Relaxed structures from a DFT study of CH3I adsorbed on Si-terminated Mo5Si3(110)

They can include metastable forms and reference structures, such as a clean host or a free molecule. Learned potentials proposed many of the starting structures, and made any amorphous part.

A slab (CH3IMo30Si24), relaxed in rev-vdW-DF2 with the first 21 atoms held:
59
Lattice="10.0396 0 0 -0.743 10.012 0 0 0 22.5" pbc="T T F"
Si 9.141 0.834 6
Si 7.344 2.503 6
Si 5.547 4.172 6
Si 3.75 5.84 6
Si 1.953 7.509 6
Si 0.156 9.178 6
Mo 6.842 0.161 7.01
Mo 1.4 1.508 7.01
Mo 3.248 3.498 7.01
Mo 7.846 4.845 7.01
Mo -0.346 6.835 7.01
Mo 4.251 8.183 7.01
Si 4.121 0.834 7.129
Si 0.527 4.172 7.129
Si 6.973 7.509 7.129
Mo 8.93 2.409 8.058
Mo 5.758 2.597 8.058
Mo 5.335 5.746 8.058
Mo 2.164 5.935 8.058
Mo 1.741 9.083 8.058
Mo 8.61 9.272 8.058
Mo 5.006 0.012 9.409
Si 0.782 0.84 9.389
Si 7.466 0.838 9.377
Mo 3.232 1.66 9.444
Si 3.868 4.164 9.39
Si 7.222 4.17 9.377
Mo -0.36 4.996 9.411
Mo 7.854 6.691 9.43
Si 0.281 7.508 9.377
Si 3.622 7.511 9.377
Mo 6.089 8.329 9.43
Mo 1.412 3.35 9.46
Mo 8.956 2.407 10.736
Mo 5.737 2.604 10.737
Mo 5.344 5.756 10.721
Mo 2.167 5.908 10.736
Mo 1.733 9.104 10.737
Mo 8.6 9.263 10.721
Mo 6.828 0.151 11.722
Mo 7.851 4.854 11.725
Mo -0.354 6.829 11.725
Mo 4.26 8.198 11.722
Si 4.164 0.795 11.764
Si 0.467 4.227 11.788
Si 6.973 7.508 11.847
Mo 1.395 1.5 11.857
Mo 3.256 3.504 11.858
Si 7.344 2.502 12.744
Si 1.954 7.509 12.744
Si 9.098 0.798 12.773
Si 5.581 4.201 12.788
Si 3.783 5.886 12.773
Si 0.129 9.141 12.788
I 2.171 2.645 14.285
H 3.422 0.311 14.91
H 4.604 1.689 15.035
C 3.611 1.314 15.303
H 3.397 1.401 16.373

A slab (CH3IMo30Si24), relaxed in rev-vdW-DF2 with the first 21 atoms held:
59
Lattice="10.0396 0 0 -0.743 10.012 0 0 0 22.5" pbc="T T F"
Si 9.141 0.834 6
Si 7.344 2.503 6
Si 5.547 4.172 6
Si 3.75 5.84 6
Si 1.953 7.509 6
Si 0.156 9.178 6
Mo 6.842 0.161 7.01
Mo 1.4 1.508 7.01
Mo 3.248 3.498 7.01
Mo 7.846 4.845 7.01
Mo -0.346 6.835 7.01
Mo 4.251 8.183 7.01
Si 4.121 0.834 7.129
Si 0.527 4.172 7.129
Si 6.973 7.509 7.129
Mo 8.93 2.409 8.058
Mo 5.758 2.597 8.058
Mo 5.335 5.746 8.058
Mo 2.164 5.935 8.058
Mo 1.741 9.083 8.058
Mo 8.61 9.272 8.058
Mo 5.005 0.014 9.43
Si 0.773 0.836 9.377
Si 7.472 0.832 9.377
Mo 3.24 1.652 9.43
Mo 1.415 3.348 9.411
Si 3.872 4.173 9.377
Si 7.225 4.179 9.389
Mo 7.861 6.684 9.444
Si 0.272 7.503 9.39
Si 3.628 7.505 9.377
Mo 6.087 8.331 9.409
Mo -0.358 4.993 9.46
Mo 8.927 2.435 10.736
Mo 5.75 2.587 10.721
Mo 5.357 5.739 10.737
Mo 2.137 5.936 10.736
Mo 1.751 9.092 10.721
Mo 8.618 9.251 10.737
Mo 6.834 0.146 11.722
Mo 1.409 1.514 11.725
Mo 3.243 3.489 11.725
Mo 4.266 8.192 11.722
Si 4.121 0.835 11.847
Si 0.587 4.116 11.788
Si 6.93 7.548 11.764
Mo 7.838 4.839 11.857
Mo -0.34 6.844 11.857
Si 9.14 0.834 12.744
Si 3.75 5.841 12.744
Si 7.311 2.457 12.773
Si 5.513 4.142 12.788
Si 1.996 7.545 12.773
Si 0.183 9.214 12.788
I 8.922 5.697 14.285
H 7.67 8.028 14.913
H 6.488 6.65 15.035
C 7.48 7.024 15.305
H 7.694 6.936 16.374

A slab (CH3IMo30Si24), relaxed in rev-vdW-DF2 with the first 21 atoms held:
59
Lattice="10.0396 0 0 -0.743 10.012 0 0 0 22.5" pbc="T T F"
Si 9.141 0.834 6
Si 7.344 2.503 6
Si 5.547 4.172 6
Si 3.75 5.84 6
Si 1.953 7.509 6
Si 0.156 9.178 6
Mo 6.842 0.161 7.01
Mo 1.4 1.508 7.01
Mo 3.248 3.498 7.01
Mo 7.846 4.845 7.01
Mo -0.346 6.835 7.01
Mo 4.251 8.183 7.01
Si 4.121 0.834 7.129
Si 0.527 4.172 7.129
Si 6.973 7.509 7.129
Mo 8.93 2.409 8.058
Mo 5.758 2.597 8.058
Mo 5.335 5.746 8.058
Mo 2.164 5.935 8.058
Mo 1.741 9.083 8.058
Mo 8.61 9.272 8.058
Si 0.776 0.833 9.377
Si 7.463 0.827 9.389
Mo 3.234 1.658 9.411
Mo 1.408 3.353 9.43
Si 3.875 4.17 9.377
Si 7.216 4.174 9.377
Mo -0.356 4.992 9.43
Mo 7.858 6.687 9.409
Si 0.277 7.513 9.377
Si 3.633 7.515 9.39
Mo 6.084 8.334 9.444
Mo 5.006 0.013 9.46
Mo 8.938 2.419 10.721
Mo 5.762 2.571 10.736
Mo 5.327 5.767 10.737
Mo 2.155 5.926 10.721
Mo 1.768 9.082 10.736
Mo 8.588 9.279 10.737
Mo 1.406 1.517 11.725
Mo 3.24 3.492 11.725
Mo 7.854 4.86 11.722
Mo -0.36 6.826 11.722
Si 4.061 0.89 11.788
Si 0.528 4.171 11.847
Si 7.015 7.47 11.763
Mo 6.85 0.167 11.857
Mo 4.246 8.174 11.857
Si 5.548 4.172 12.744
Si 0.156 9.177 12.744
Si 9.175 0.864 12.788
Si 7.377 2.549 12.773
Si 3.723 5.804 12.788
Si 1.91 7.473 12.773
I 5.024 9.32 14.285
H 6.263 6.984 14.929
H 7.46 8.352 15.011
C 6.469 7.992 15.302
H 6.273 8.099 16.373

A slab (CH3IMo30Si24), relaxed in rev-vdW-DF2 with the first 21 atoms held:
59
Lattice="10.0396 0 0 -0.743 10.012 0 0 0 22.5" pbc="T T F"
Si 9.141 0.834 6
Si 7.344 2.503 6
Si 5.547 4.172 6
Si 3.75 5.84 6
Si 1.953 7.509 6
Si 0.156 9.178 6
Mo 6.842 0.161 7.01
Mo 1.4 1.508 7.01
Mo 3.248 3.498 7.01
Mo 7.846 4.845 7.01
Mo -0.346 6.835 7.01
Mo 4.251 8.183 7.01
Si 4.121 0.834 7.129
Si 0.527 4.172 7.129
Si 6.973 7.509 7.129
Mo 8.93 2.409 8.058
Mo 5.758 2.597 8.058
Mo 5.335 5.746 8.058
Mo 2.164 5.935 8.058
Mo 1.741 9.083 8.058
Mo 8.61 9.272 8.058
Si 0.776 0.833 9.377
Si 7.463 0.827 9.39
Mo 3.234 1.658 9.411
Mo 1.408 3.353 9.43
Si 3.875 4.17 9.377
Si 7.216 4.174 9.377
Mo -0.356 4.992 9.43
Mo 7.858 6.687 9.409
Si 0.277 7.513 9.377
Si 3.633 7.515 9.389
Mo 6.084 8.334 9.444
Mo 5.006 0.013 9.46
Mo 8.938 2.419 10.721
Mo 5.762 2.571 10.736
Mo 5.327 5.767 10.737
Mo 2.155 5.926 10.721
Mo 1.768 9.082 10.736
Mo 8.588 9.279 10.737
Mo 1.405 1.517 11.725
Mo 3.24 3.492 11.725
Mo 7.854 4.86 11.722
Mo -0.36 6.826 11.722
Si 4.062 0.89 11.788
Si 0.528 4.171 11.847
Si 7.015 7.469 11.763
Mo 6.85 0.166 11.858
Mo 4.246 8.174 11.857
Si 5.548 4.171 12.744
Si 0.156 9.177 12.744
Si 9.175 0.864 12.788
Si 7.377 2.549 12.773
Si 3.723 5.804 12.788
Si 1.909 7.473 12.773
I 5.023 9.316 14.285
H 7.439 8.233 14.91
H 6.15 6.954 15.027
C 6.451 7.97 15.3
H 6.348 8.173 16.37

A slab (CH3IMo30Si24), relaxed in rev-vdW-DF2 with the first 21 atoms held:
59
Lattice="10.0396 0 0 -0.743 10.012 0 0 0 22.5" pbc="T T F"
Si 9.141 0.834 6
Si 7.344 2.503 6
Si 5.547 4.172 6
Si 3.75 5.84 6
Si 1.953 7.509 6
Si 0.156 9.178 6
Mo 6.842 0.161 7.01
Mo 1.4 1.508 7.01
Mo 3.248 3.498 7.01
Mo 7.846 4.845 7.01
Mo -0.346 6.835 7.01
Mo 4.251 8.183 7.01
Si 4.121 0.834 7.129
Si 0.527 4.172 7.129
Si 6.973 7.509 7.129
Mo 8.93 2.409 8.058
Mo 5.758 2.597 8.058
Mo 5.335 5.746 8.058
Mo 2.164 5.935 8.058
Mo 1.741 9.083 8.058
Mo 8.61 9.272 8.058
Mo 5.009 0.01 9.411
Si 0.78 0.842 9.39
Si 7.466 0.836 9.377
Mo 1.416 3.346 9.444
Si 3.867 4.166 9.389
Si 7.222 4.168 9.377
Mo -0.358 4.994 9.409
Mo 7.856 6.689 9.43
Si 0.284 7.507 9.377
Si 3.624 7.51 9.377
Mo 6.091 8.327 9.43
Mo 3.236 1.656 9.46
Mo 8.951 2.402 10.737
Mo 5.731 2.599 10.736
Mo 5.345 5.755 10.721
Mo 2.172 5.914 10.737
Mo 1.738 9.11 10.736
Mo 8.601 9.262 10.721
Mo 6.837 0.152 11.725
Mo 7.86 4.854 11.722
Mo -0.354 6.821 11.722
Mo 4.26 8.188 11.725
Si 4.181 0.779 11.788
Si 0.485 4.211 11.764
Si 6.972 7.51 11.847
Mo 1.392 1.502 11.857
Mo 3.253 3.506 11.857
Si 7.344 2.504 12.744
Si 1.952 7.509 12.744
Si 9.107 0.805 12.788
Si 5.59 4.208 12.773
Si 3.776 5.877 12.788
Si 0.122 9.132 12.773
I 2.477 2.361 14.285
H 1.27 4.707 14.947
H 0.047 3.361 14.99
C 1.04 3.697 15.302
H 1.218 3.571 16.374
